Computed values

Q: What does transition-state theory on r2SCAN+rVV10 give for the reaction [C4H9O3P]H* + RuCp2 → [C4H9O3P]Ru(C5H5)* + CpH (RuCp2 = bis(cyclopentadienyl)ruthenium) at a full inhibitor layer of butylphosphonic acid (bound by BuPO3H2 + OH* → PC4H10O3* + H2O; 3.4 per nm²), less one molecule per cell, on amorphous SiO2 with 4.1 OH per nm² (1.45 nm² cell, gas at 10 Pa) (remark: not checked against measurements; one patch of a glass that a learned potential made; the slab has a lower form; with estimated vibrations)?
A: The log10 of the net rate per site in s⁻¹, ignoring competing reactions (150 °C) is -15.6, the log10 of the net rate per site in s⁻¹, ignoring competing reactions (250 °C) is -12.8 and the log10 of the net rate per site in s⁻¹, ignoring competing reactions (350 °C) is -10.8.